First-principles data

formula, symmetry, case, theory, remark, result
NiF2 surface with (110) orientation, -, "reaction Ni(hfac)* + F* → Ni vacancy + NiF(hfac)(g) at a top Ni atom (originally bonded to 5 F), 1.20 nm² cell", ωB97M-V//r²SCAN+rVV10, not checked against measurements, desorption energy of the volatile etch product 5.76 eV
"hydrogen atom transfer from adsorbed 1,3-cyclohexadiene to the Ni(111) surface to leave the adsorbed CH2CHCHCHCHCH ring", -, "chd: 1,3-cyclohexadiene", harmonic transition-state theory on r²SCAN+rVV10//rev-vdW-DF2, the same calculation in rev-vdW-DF2 missed its lab check on barriers, "log10 k_fwd (s⁻¹) at 200 °C 12.8; log10 k_fwd (s⁻¹) at 300 °C 12.9; log10 k_fwd (s⁻¹) at 400 °C 12.9; log10 kb (s⁻¹ per site, unit coverages) at 300 °C 6.4; log10 of the reactive sticking probability at 300 °C 0.0"
3C-SiC, F-43m, Mg on C's site, DFT-r2SCAN, this charge state isn't settled, Bader charge of the Mg atom in charge state +4 1.51 e; Bader charge of the Mg atom in charge state +3 1.56 e; Bader charge of the Mg atom in charge state +1 1.60 e; Bader charge of the Mg atom in charge state 0 1.62 e
gas-phase dissociative electron attachment e⁻ + WCp(NO) → WCp⁻ + NO, -, -, B2GP-PLYP-D3(BJ)//ωB97X-D3(BJ), not checked against measurements; a ground state's spin is unsure; spin-contaminated, thermodynamic energy threshold E_thr at 0 K 2.97 eV
"InGaZnO4 (amorphous, quench rate = 3 K/ps)", -, "Zn atom (bonded to 4 O; 3.04 Å from the defect) at interstitial H (charge -1; as H on metal; nearest metals In at 1.8 Å, Ga at 2.7 Å, Zn at 2.9 Å, Ga at 2.9 Å and In at 2.9 Å)", DFT-r2SCAN, such values missed their lab check; a learned potential made the glass; usually not the lowest form at this charge; includes a lasting rearrangement of the glass, ⁶⁷Zn quadrupole coupling constant (C_Q) 21.2 MHz; asymmetry parameter of the nuclear quadrupole interaction 0.66
otherwise H-passivated Si(001)-2×1 surface, -, "reaction Si2H6(g) → SiH3* + SiH3* (dissociative adsorption; SiH3 goes to the Si atom and SiH3 to the Ga atom) at the two atoms of one dimer (bare Si and bare Ga), 2.36 nm² cell", transition-state theory on rev-vdW-DF2//r²SCAN+rVV10, r2SCAN+rVV10 missed its lab check on barriers, log10 of the rate constant in s⁻¹ from the adsorbed state at 800 °C 10.2; log10 of the rate constant in s⁻¹ from the adsorbed state at 1000 °C 10.6
bare W(110), -, "reaction [C4H7O]* + Mo(PhEt)2 → [C4H7O]Mo(PhEt)* + PhEt (Mo(PhEt)2 = bis(ethylbenzene)molybdenum) at a full inhibitor layer of butanal (bound by butanal → C4H7O* + ½ H2; 4.0 per nm²), less one molecule per cell,, 1.48 nm² cell, gas at 10 Pa", transition-state theory on r²SCAN+rVV10, "not checked against measurements; from a constrained structure, not a true saddle; the true top may be higher; with estimated vibrations", "log10(net TOF / s⁻¹) at 150 °C, without competing reactions -5.5; log10(net TOF / s⁻¹) at 250 °C, without competing reactions -5.0; log10(net TOF / s⁻¹) at 350 °C, without competing reactions -4.7"
"dissociative attachment of a free electron to RuCl3Br (gas phase, products RuCl3⁻ and Br)", -, -, r²SCAN-D4//ωB97X-D3(BJ), not checked against measurements; a ground state's spin is unsure, thermodynamic energy threshold E_thr at 0 K -1.22 eV
Si0.75Ge0.25(001)/SiO2 interface with Si0.75Ge0.25 pseudomorphically strained to Si, -, "Si dangling bond (backed by two Si and one Ge, a centre of the Pb family) near the interface, 0.9 Å into the Si0.75Ge0.25 from interface 1, total charge 0, reaction: Si• + H2O → Si-OH + H", HSE06 + transition-state theory with a kT/h prefactor, "one path at one site in one model; the released atom ends up bonded, not free; not checked against measurements", log10(kf/s⁻¹) with zero-point energy correction at 125 °C 2.8; log10(kf/s⁻¹) with zero-point energy correction at 400 °C 7.2
a-InGaZnO (In:Ga:Zn = 1:3:2), -, "Ga atom (bonded to 4 O; 3.56 Å from the defect) (the lower in shift of 2 such) at an O vacancy holding one H (charge -1; as H on metal; the missing O was bonded to 3 Ga; nearest metals Ga at 1.6 Å, Ga at 1.8 Å, Ga at 2.1 Å, Ga at 3.4 Å and Ga at 3.6 Å)", DFT-r2SCAN, "not checked against measurements; a learned potential made the glass; metals trap two of the electrons, and in HSE06 such forms are almost never as stable as charge +1; without the cell's charged background, about 0.2 eV higher per unit of positive charge; with the core hole its sign may differ", "initial-state Ga 1s core-level binding energy shift relative to the Ga average in the defect-free film -0.49 eV; Ga 1s BE shift (initial state only, same atom, defective minus pristine) -0.12 eV"
Σ3 (111)[1-10] symmetric tilt grain boundary in bcc Mo, -, -, DFT-r2SCAN, -, shortest Mo-Mo contact 2.44 angstrom
amorphous In-Zn oxide (In:Zn = 5:1), -, metal atom (of those within 4 Å) whose 1s level changes most at interstitial H (charge +1), LAK ΔSCF on r²SCAN geometries, not checked against measurements; a learned potential made the glass, dispersion (1 s.d.) of indium 3d core-level shifts among the 5 such sites occupied by indium 0.09 eV